[SevenNet-l3i5 (machine-learned potential)] LaInF6 in R-3: formation enthalpy = -3.37 eV atom⁻¹
[BLYP] Na2O5S2 in P21/m (remark: doubtful: it includes the strain energy of another functional's geometry): formation enthalpy = -1.50 eV atom⁻¹ [expt.: Na2O5S2 (P21/c): formation enthalpy -347.4 kcal/mol, or -1.674 eV/atom]
[PET-OMat-S (machine-learned potential)] Ca4Zn4Si3Ge in Imm2: formation enthalpy = -0.47 eV atom⁻¹
[PET-MAD-S 1.6 (machine-learned potential)] Cs2Au2Zn2TeSe3 in Cm: formation enthalpy = -0.85 eV atom⁻¹
[HSE06] Nb4MoN5 in Amm2 (remark: doubtful: it includes the strain energy of another functional's geometry): formation enthalpy = -1.10 eV atom⁻¹
[SevenNet-l3i5 (machine-learned potential)] Mg2STe4Zn3 in R3m: formation enthalpy = -0.65 eV atom⁻¹
[r2SCAN] ordered AgGa2.5Al0.5 in I4/mmm: formation enthalpy = 0.13 eV atom⁻¹
[HSE06] niobium tungsten titanium carbide (NbW3Ti2C3) in P3m1 (remark: doubtful: it includes the strain energy of another functional's geometry): formation enthalpy = -0.46 eV atom⁻¹
[HSE06] Hf-Ni compound Hf5Ni3 in P4/mmm: formation enthalpy = -0.28 eV atom⁻¹
[r²SCAN+D3(BJ)-ATM] ordered CaMg0.5Zn1.5 in R-3m: formation enthalpy = -0.23 eV atom⁻¹
[r2SCAN] calcium palladium germanide (CaPd3Ge) in P4mm: formation enthalpy = -0.70 eV atom⁻¹
[PET-OMAD-S (machine-learned potential)] Sc7Ti in P-6m2: formation enthalpy = 0.04 eV atom⁻¹
[PET-MAD-S 1.6 (machine-learned potential)] Ti-V compound TiV2 in I4/mmm: formation enthalpy = 0.05 eV atom⁻¹
[PBEsol] lanthanum carbide (La3C2) in P-3m1: formation enthalpy = -0.05 eV atom⁻¹
[r²SCAN+rVV10] BiGeSe3 in P-31m (remark: doubtful: it includes the strain energy of another functional's geometry): formation enthalpy = -0.38 eV atom⁻¹
[PBEsol] W-Ag-Au compound W10AgAu in C2/m: formation enthalpy = 0.33 eV atom⁻¹
[r²SCAN+rVV10] zinc tin arsenide in R3m (remark: doubtful: it includes the strain energy of another functional's geometry): formation enthalpy = -0.21 eV atom⁻¹ [expt.: ZnSnAs2 (I-42d): formation enthalpy -58.6 kJ/mol, or -0.152 eV/atom]
[PBEsol] AuPd2In in P4/mmm: formation enthalpy = -0.46 eV atom⁻¹
[PBEsol] lithium cadmium lead oxide (Li2CdPbO4) in I-42m: formation enthalpy = -1.37 eV atom⁻¹
[HSE06] NbTiZnIn in P4mm: formation enthalpy = -0.14 eV atom⁻¹
[RPA@r²SCAN] magnesium nickel oxide (MgNiO2) in P4/mmm: formation enthalpy = -2.07 eV atom⁻¹
[HSE06] In3Al2P4As in R3m (remark: doubtful: it includes the strain energy of another functional's geometry): formation enthalpy = -0.46 eV atom⁻¹
[PET-MAD-S 1.6 (machine-learned potential)] scandium gallium aluminum nitride (Sc3GaAlN5) in I4mm: formation enthalpy = -1.57 eV atom⁻¹
[rev-vdW-DF2] La-Au compound La2Au in Immm (remark: doubtful: it includes the strain energy of another functional's geometry): formation enthalpy = -0.38 eV atom⁻¹
[TM] CdBi3N in Pm-3m: formation enthalpy = 0.44 eV atom⁻¹
[PBEsol] zirconium selenide (ZrSe) in Cmcm: formation enthalpy = -1.42 eV atom⁻¹
[r2SCAN] CaP in P-6m2: formation enthalpy = -1.23 eV atom⁻¹
[LDA] Zn4SSeTe2 in P3m1 (remark: doubtful: it includes the strain energy of another functional's geometry): formation enthalpy = -0.52 eV atom⁻¹
[PBEsol] ordered Mg0.75Hg0.25O in C2/m: formation enthalpy = -2.05 eV atom⁻¹
[PET-MAD-S 1.6+D3(BJ) (machine-learned potential)] AlAs4In4Sb in R3m: formation enthalpy = -0.35 eV atom⁻¹
[LDA] BiGa4PSb2 in R3m (remark: doubtful: it includes the strain energy of another functional's geometry): formation enthalpy = -0.07 eV atom⁻¹
[SCAN+rVV10] Au3Cl3Cs3K2Rb in Cm: formation enthalpy = -1.27 eV atom⁻¹